Calculated properties

Experimentally, Al2SiO5 (Pnnm) has a formation enthalpy of -2591.7 kJ/mol (andalusite, 298 K).
Q: What does DFT (r2SCAN) give for Al2SiO5 (No. 58)?
A: The formation energy is -3.26 eV/atom.

Q: What does DFT (PBEsol) give for a Nb_{Hf} center (site 1 of 2) in ordered Hf0.75Ti0.25N (No. 47) (on 1 of 12 sublattice sites)?
A: The density of states within about 0.4 eV of the Fermi level is 0.328 states/eV per atom.

Task: estimate the revPBE result for an As_{Sn} center in ordered Sn0.25Si0.75 (No. 115) (on 1 of 8 sublattice sites).
Answer: substitution energy 0.16 eV

Q: What does DFT (LDA) give for Sn3SiGe3C (No. 156) (remark: doubtful: it includes the strain energy of another functional's geometry)?
A: The energy of mixing from Sn3SiGe4 and Sn3SiC4 in the P3m1 structure is 265.1 meV/atom.

Task: estimate the PET-OMat-S (machine-learned potential) result for Hf8Al3Ge (P422).
Answer: bulk modulus 114 GPa

Q: What does vdW-DF-cx give for Si6C5Ge (No. 8)?
A: The density of states within about 0.4 eV of the Fermi level is 0.085 states/eV per atom.

Task: estimate the DFT (PBEsol) result for a V_{Ti} (q = 0) center in ordered Zr0.5Ti0.5N (No. 166) (32-atom supercell).
Answer: mean outward shift of the defect site's first shell of neighbours 0.092 Å and largest shift of a host atom 0.105 Å

Q: What does DFT (PBEsol) give for Zn4ScNaN4 (No. 10)?
A: The hole mass (harmonic mean over directions) is 0.328 m_e, the shear modulus (Hill average) is 81.53 GPa, the Young's modulus (Hill average) is 202.6 GPa, the Poisson's ratio (Hill average) is 0.242 and the longitudinal speed of sound in a polycrystal is 6.488 km/s.

Task: estimate the DFT (LDA) result for ordered Si6Sn0.5Ge0.5C5 (No. 38) (remark: doubtful: it includes the strain energy of another functional's geometry).
Answer: energy of mixing from Si6C5Ge and Si6C5Sn in the Pmm2 structure 3.155 meV/atom

Q: What does DFT (PBEsol) give for the (001) surface of Pd (11.6 Å thick)?
A: The mean distance to the nearest neighbour is 2.723 Å, the distance between the film's outermost nuclei is 9.605 Å and the shortest distance between two atoms is 2.717 Å.

Q: What does DFT (PBEsol) give for the (110) surface of Ni2CoFe (No. 47) (4.0 Å thick)?
A: The magnetic moment is 1.44 μB/atom.

Q: What does DFT (PBEsol) give for the (010) surface of ordered NiGe0.5Si0.5 (No. 11) (5.1 Å thick)?
A: The density of states within about 0.2 eV of the Fermi level is 0.498 states/eV per atom.